{"formula": "Zr3TiS4Se4", "sg": "#156", "case": "under uniaxial strain of -0.5% in the [1-100] direction", "xc": "HSE06+D3", "theoretical band gap [eV]": 0.86}
{"formula": "Cs2AuBi", "sg": "Cmcm", "case": "+1.5% biaxial strain in the (100) plane", "xc": "M11", "theoretical band gap [eV]": 4.92}
{"formula": "Sn3Nb2SSe9", "sg": "#156", "xc": "SG4", "theoretical band gap [eV]": 0.00}
{"formula": "AuK2", "sg": "#191", "xc": "AM05", "theoretical band gap [eV]": 0.00}
{"formula": "ordered PbSe0.8Te0.2", "sg": "#194", "xc": "GW (G0W0 from r²SCAN)", "theoretical band gap [eV]": 1.32}
{"formula": "CsLi2AsI6", "sg": "#148", "xc": "r2SCAN", "theoretical band gap [eV]": 2.86}
{"formula": "HgPb4Te5", "sg": "#139", "case": "(001)-plane biaxial strain: +1%", "xc": "r2SCAN", "theoretical band gap [eV]": 0.00}
{"formula": "VHf2S6", "sg": "#148", "case": "(0001)-plane biaxial strain: +1.5%", "xc": "rev-vdW-DF2", "theoretical band gap [eV]": 0.00}
{"formula": "C22H14N2", "sg": "#14", "case": "under 2 GPa pressure", "xc": "r²SCAN0", "theoretical band gap [eV]": 3.54}
{"formula": "Co5Ti3", "sg": "#65", "case": "under uniaxial strain of -0.5% in the [001] direction", "xc": "BEEF-vdW", "theoretical band gap [eV]": 0.00}
{"formula": "Ti8Ge", "sg": "I4/mmm", "case": "+2% uniaxial strain along [110]", "xc": "WC", "theoretical band gap [eV]": 0.00}
{"formula": "Cd5Zn2Hf4", "sg": "#10", "case": "at the lattice parameters of Hf4Zn2In5", "xc": "HSE06", "theoretical band gap [eV]": 0.00}
{"formula": "Pt2Fe2Zr4SbAs3", "sg": "#5", "xc": "PBEsol", "theoretical band gap [eV]": 0.94}
{"formula": "gray As", "sg": "#166", "case": "under 1 GPa pressure", "xc": "r²SCAN+D3(BJ)", "theoretical band gap [eV]": 0.00, "measured": "As (grey amorphous) at ambient pressure: band gap 1.2 eV (300 K)"}
{"formula": "LaTeF", "sg": "#129", "case": "at the lattice parameters of SmTeF", "xc": "HSE06", "theoretical band gap [eV]": 0.68}
{"formula": "Zn2GeO4", "sg": "#148", "case": "under uniaxial strain of -2% in the [0001] direction", "xc": "AM05", "theoretical band gap [eV]": 2.21, "measured": "unstrained Zn2GeO4 (R-3): band gap 4.68 eV"}